Computed values

Calculations on orthorhombic Ga2Te3 (gallium(III) telluride) in Imm2, #44 with r2SCAN+rVV10 and r2SCAN yield a maximum longitudinal piezoelectric coefficient e_33* of 0.23 C/m2, a maximum longitudinal piezoelectric coefficient d_33* of 3.9 pC/N, a highest piezoelectric d constant for shear deformation of 7.2 pC/N, a magnitude of the hydrostatic piezoelectric coefficient d_h of 4.7 pC/N, a maximum longitudinal piezoelectric voltage coefficient of 37.3 mV m/N and a largest squared thickness coupling factor of 0.8 %.